DFT results

crystal & symmetry & case & theory & remark & result \\
\hline
the reaction RuO(CH2CHCHCH2)* → Ru(CH2CHCHCH2)* + O* on Ru(10-15) & - & - & harmonic transition-state theory on rev-vdW-DF2 & this method missed its lab check on barriers & log10(k_rev/s⁻¹) at 300 °C, per site at unit coverages 6.0 \\
Au adatom on bare TiN(100) & - & - & transition-state theory on RPBE with r2SCAN+rVV10's prefactor & the same calculation in r2SCAN+rVV10 missed its lab check on barriers; the program warned about an electronic state & hop frequency per pathway in the easiest direction at 25 °C 8e+09 s⁻¹; hop frequency per pathway in the easiest direction at 100 °C 1.8e+10 s⁻¹ \\
HF2⁻-mediated Sn–O bond breaking with NH4⁺ participation in the SnO2 model compound Sn(OH)3-OSn(OH)3 in water & - & 3 additional explicit water molecules, 1 M preassociated etchant, incoming ligand binds to the metal first & ωB97M-V/C-PCM//B3LYP-D4 & this method missed its lab check; the metal has fewer neighbors than in many solids, so may react far more easily than its film; the metal may hold too few waters; ωB97M-V's barriers on metals are below measured ones; forms with a further bridge, which can be much lower, were left out & Gibbs free energy barrier at 25 °C (largest rise from the reactants or any preceding minimum) 56.4 kJ mol⁻¹; log10 of the Eyring rate constant per bond (s⁻¹) at 25 °C and 1 M preassociated etchant 2.9 \\
CaNi2Si2 & I4/mmm & DFT-r2SCAN optimised crystal structure & LAK + Boltzmann transport with a constant mean free path & not checked against measurements & three-axis-averaged transverse orbital Δρ/ρ(0) at Bℓ = 100 T nm (ℓ the mean free path) 1.2 %; three-axis-averaged transverse orbital Δρ/ρ(0) at Bℓ = 1000 T nm (ℓ the mean free path) 31 %; orbital LMR at B × MFP = 100 T nm (mean of three axes) 0.61 %; orbital LMR at B × MFP = 1000 T nm (mean of three axes) 16 % \\
adsorbate-free Pt(111) & - & one impact of a neutral 14.3 eV Xe atom, incidence angle 45° from the surface normal, impact parameters 1.34 and 1.03 Å to two top-layer Pt atoms, slab at 0 K, at peak force on the projectile & PBEsol on r2SCAN geometries & not checked against measurements; one trajectory, not a mean & potential energy with respect to the substrate at rest and the projectile at infinite separation 5.07 eV \\
decomposition of adsorbed SiH2OH to adsorbed SiH2 and adsorbed OH on the Mo(111) surface & - & - & harmonic transition-state theory on rev-vdW-DF2 & this method missed its lab check on barriers & 200 °C forward rate constant, log10(k/s⁻¹) 7.6; 300 °C forward rate constant, log10(k/s⁻¹) 8.7; 400 °C forward rate constant, log10(k/s⁻¹) 9.4; log10(k_rev/s⁻¹) at 300 °C, per site at unit coverages 6.9 \\
V_O defect in amorphous In-Ga-Zn oxide, In/Ga/Zn = 2/1/1 & - & Δμ = 0 relative to ½O2, EF = CBM, sample 4 with 171 atoms & r2SCAN & a learned potential made the glass; not checked against measurements; corrected for the glass's own relaxation & formation plus migration energy for long-range diffusion, from the lowest-energy site, charge state +2 2.68 eV \\
glassy InGaZnO4 & - & Zn atom (bonded to 4 O; 3.09 Å from the defect) at an O vacancy (charge 0; the missing O was bonded to 3 In; nearest metals In at 1.7 Å, In at 1.8 Å, In at 2.1 Å, Zn at 3.1 Å and In at 3.2 Å) & r2SCAN & such values missed their lab check; a learned potential made the glass & ⁶⁷Zn C_Q 28.3 MHz; EFG tensor asymmetry 0.64 \\
hydroxylated m-ZrO2(-111) with 4.5 bridging OH/nm² & - & reaction O-[C4H12NSi]* + Zr(NMe2)4 → O-Zr(NMe2)3* + [C4H12NSi]NMe2* (Zr(NMe2)4 = tetrakis(dimethylamido)zirconium) at a full inhibitor layer of bis(dimethylamino)dimethylsilane (bound by SiMe2(NMe2)2 + H* → SiC4H12N* + C2H7N; 2.3 per nm²), slab cell with a surface area of 1.33 nm² & rev-vdW-DF2//r2SCAN+rVV10 & not checked against measurements; from a constrained structure, not a true saddle; the reference layer relaxed to a lower form & ETS − E(separated reactants) 3.54 eV; transition-state energy relative to the adsorbed state 4.08 eV \\
OH on the bare aluminum (111) surface & - & molecular adsorption, coverage 0.91 nm⁻² & vdW-DF2 & may include a relaxation of the slab itself & shortest bond from adsorbate O to surface Al 1.94 Å \\
freestanding (112)-oriented tetragonal Hf0.5Zr0.5O2 (P42/nmc) thin film with a thickness of 8 cation layers & - & hkl relative to a 3.6 Å × 3.6 Å × 5.2 Å cell, alternating Hf and Zr cation planes, each surface covered with 3 NH3 per 37 Å² cell & one-shot HSE06 on r2SCAN+rVV10 orbitals and geometries & this method missed its lab check; it may have no barrier to the lower form; some molecules are loosely bound and turn easily; sensitive to the arrangement of H; only metastable; the k-mesh can miss a band edge & IP (bulk VBM, average of both sides) 5.87 eV \\
Al3Ru2 & I4/mmm & O atoms randomly occupying interstitial sites, concentration of 6.0 per 100 host sites & r2SCAN on PBEsol geometries & a cell changed shape, which a film might not allow & DOS at EF 0.26 states/(eV atom) \\
isolated neutral Mg–Ag diatomic system & - & lowest electronic state found, classical scattering, repulsive part of the potential, vs. center-of-mass energy & scalar-relativistic PBE0 & not checked against measurements & transport cross section at 100 eV 3.63 Å²; transport cross section at 300 eV 2.17 Å²; transport cross section at 1000 eV 1.07 Å²; transport cross section at 3000 eV 0.510 Å² \\
adsorbed HI on W(110) & - & - & optB88-vdW//rev-vdW-DF2 & the same calculation in rev-vdW-DF2 missed its lab check on binding energies & free energy of adsorption with harmonic vibrational contributions at 200 °C and 10 Pa 0.30 eV; free energy of adsorption with harmonic vibrational contributions at 300 °C and 10 Pa 0.52 eV; free energy of adsorption with harmonic vibrational contributions at 400 °C and 10 Pa 0.75 eV \\
α-cristobalite SiO2(101) with 4.9 single silanols per nm² & - & etch step (*O)3SiF + HCl(g) + H2O(g) → (*O)2SiClF + *OH + H2O(g) (HCl breaking the Si-O back bond, with H2O as the proton's relay), 1.63 nm² cell & transition-state theory on HSE06-D3(BJ)//r2SCAN+rVV10 with a CCSD(T) cluster correction & r2SCAN+rVV10 missed its lab check on barriers; a lower adsorbed state, with the proton already passed, may exist; the products lie above the transition state & log10 of the rate constant in s⁻¹ for passage from the adsorbed state through the TS at 25 °C -16.3; log10 of the rate constant in s⁻¹ for passage from the adsorbed state through the TS at 250 °C -3.8; log10 of the rate constant in s⁻¹ for passage from the adsorbed state through the TS at 600 °C 2.9 \\
ordered Sc0.125Al0.875N & Cm & interstitial Ru atom (Ru(i)), atomically ordered alloy & DD-RSH-CAM & a lower state may be missing; less sure for a partly filled d or f shell; this method missed its lab check & (3+/2+) triple donor level above the valence band 1.45 eV; (3+/2+) triple donor level below the conduction band 4.56 eV; (2+/+) double donor level above the valence band 3.73 eV; (2+/+) double donor level below the conduction band 2.28 eV; (+/0) donor level above the valence band 4.01 eV; (+/0) donor level below the conduction band 2.01 eV \\
gas-phase dissociative ionization e⁻ + GeCl2(NEt2) → GeCl2⁺ + NEt2 + 2 e⁻ & - & - & ωB97M-V//ωB97X-D3(BJ) & not checked against measurements & thermodynamic threshold (T = 0 K) 11.26 eV \\
Ge-site-doped SiGe (F-43m) with 7.3×10²⁰ Tl atoms per cm³ (3.12% of that sublattice) & - & non-SOC calculation, ordered alloy host at its undoped r2SCAN lattice constants, periodic neutral impurity array & TASK on r2SCAN geometries & not checked against measurements & valence band edge shift due to doping (lowest split component) -0.858 eV; spectral weight of the lowest sublevel of the split valence band edge 11 %; valence band edge shift due to doping (second split component from the bottom) 0.209 eV; spectral weight w of the second-lowest-lying state split from the VB edge 88 % \\
intermediate in the gas-phase ligand-exchange reaction TaBr5 + AlCl3 → TaBr4Cl + AlBrCl2 & - & on the singlet surface, new bonds made with the old ones still present & ωB97X-D3(BJ) & - & Al-Br bond distance (bond that forms during the reaction) 2.37 Å; Mayer bond order of the new Al–Br bond made by the reaction 0.74 \\
the reaction CH3CH2CH3* → CH3CH2CH2* + H* on Ru/Si-terminated CsCl-type RuSi(110) & - & - & rev-vdW-DF2 & this method missed its lab check & reaction barrier measured from the adsorbed reactant 1.05 eV; transition-state energy referenced to the vapour-phase reactant 0.68 eV \\
Si2Ti & Fddd & cleavage fracture on (011) planes, C54-type structure, setting with b < a < c, cleavage between layers 2.08 Å apart, mixed Ti/Si termination on both faces & r2SCAN & r2SCAN probably overstates the clean faces' magnetism & energy per unit area to pull the two half-crystals rigidly apart by 0.15 Å 0.142 J m⁻²; energy per unit area to pull the two half-crystals rigidly apart by 0.3 Å 0.483 J m⁻²; energy per unit area to pull the two half-crystals rigidly apart by 0.45 Å 0.924 J m⁻²; energy per unit area to pull the two half-crystals rigidly apart by 0.54 Å 1.205 J m⁻²; energy per unit area to pull the two half-crystals rigidly apart by 0.6 Å 1.394 J m⁻²; energy per unit area to pull the two half-crystals rigidly apart by 0.8 Å 1.995 J m⁻² \\
isolated neutral Zr–Te diatomic system & - & putative electronic ground state & scalar-relativistic r2SCAN & - & highest occupied orbital eigenvalue εH at 2.4 Å -4.35 eV \\
interstitial O in amorphous In-Ga oxide (In:Ga = 1:5) & - & at a site where it rests at charge 0 as a peroxide ion, with O bonded to Ga at 1.95 Å, Ga at 1.98 Å, and O bonded to Ga at 1.92 Å, In at 2.58 Å & DD-PBE0 & a learned potential made the glass; not checked against measurements, and a related check on crystals missed; one site in one model & (0/2-) transition level below the conduction band 2.06 eV; (0/2-) transition level above the valence band 2.26 eV \\
the gas-phase reaction HfCl3(OSiH3) → HfCl2(OSiH3) + Cl & - & - & PBE0-D3(BJ) & not checked against measurements & bond strength as the dissociation enthalpy at T = 298 K 504.9 kJ mol⁻¹; ΔS of reaction at T = 298 K and p = 1 bar 157 J/(mol K) \\